We ran DFT-r2SCAN on CuPrSb₂ (100) (space group P4/nmm) (terminated by CuPrSb2 over CuPrSb2) and found that its surface energy σ is 0.9 J/m2.
When Fe substituting for Al (Fe_Al) in AlCdAsSe (space group R3m) (growth conditions most conducive to defect formation) is calculated with r2SCAN+rVV10 with HSE06 band edges, the formation energy at the VBM for charge state +2 is 1.75 eV, the formation energy at the VBM for charge state +1 is 1.25 eV, the formation energy at the VBM for charge state 0 is 1.16 eV, the formation energy at the VBM for charge state -1 is 2.45 eV and the formation energy at the VBM for charge state -2 is 4.99 eV.
When F substituting for O (F_O) in indium niobate (InNbO₄) (space group P2/c) (4g (0.24, 0.12, 0.6)) is calculated with r2SCAN with HSE06 band edges (remark: further charges may be stable), the emission bandwidth at room temperature for hole capture by a center of charge 0 is 0.63 eV.
We ran DFT-r2SCAN on O on N's site next to a vacancy of N in Si2N2O (space group Cmc21) and found that its (2+/0) transition level above the valence band is 1.30 eV, its (0/1-) acceptor level above the valence band is 4.51 eV and its (1-/2-) double acceptor level above the valence band is 4.93 eV.